[r2SCAN] Ba₃Pd₂Zn₄ (space group C2/m, no. 12): energy of formation = -0.4 eV per atom
[r2SCAN] La₃Co₄Sn₁₃ (space group Pm3̄n, no. 223): energy of formation = -0.3 eV per atom
[r2SCAN] BaAg₂VSeS₃ (space group P1, no. 1): energy of formation = -1.0 eV per atom
[r2SCAN] Ba2CdGe2O7 (space group P-421m): energy of formation = -2.3 eV per atom
[r2SCAN+rVV10] Fr₂HgPdCl₆ (space group I4/mmm, no. 139): energy of formation = -1.5 eV per atom
[r2SCAN] La₅O₄F₇ (space group C2, no. 5): energy of formation = -4.2 eV per atom
[r2SCAN] YRhAl₂ (space group Cmcm, no. 63): energy of formation = -0.9 eV per atom
[r2SCAN+rVV10] AgAuIn₂Se₄ (space group I4̄2m, no. 121): energy of formation = -0.4 eV per atom
[r2SCAN] PdPtAgAl (space group P4mm): energy of formation = -0.7 eV per atom
[r2SCAN] TiTaCAs (space group P3̄m1, no. 164): energy of formation = -0.9 eV per atom
[r2SCAN] Pd₂Sn₄Sb (space group R3̄m, no. 166): energy of formation = -0.2 eV per atom
[r2SCAN+U] TlBaVF₆ (space group P3m1, no. 156): energy of formation = -3.3 eV per atom